BiInSe3 (C2/m), sheet, 1 layer
functional: HSE06@PBE
calculated E_g (direct): 1.060 eV

Mo2SSe3 (Cm, #8), nanosheet, 1L
functional: PET-MAD-S 1.6 (machine-learned potential)
remark: doubtful: it includes the strain energy of another functional's geometry
formation energy: -0.8 eV/atom